Computed values

compound & space group & theory & effective mass of electrons [m_0] \\
\hline
Pb$_3$Zn$_2$SeTe$_4$ & R3m & GGA-PBEsol & 0.47 \\
Sr2Ca2Mg2As3P & Cm & GGA-PBEsol & 0.32 \\
In$_2$SSe$_2$ & I4$_1$md & GGA-PBEsol & 0.20 \\
Cd$_2$Zn$_6$S$_5$Se$_3$ & P3m1 & GGA-PBEsol & 0.12 \\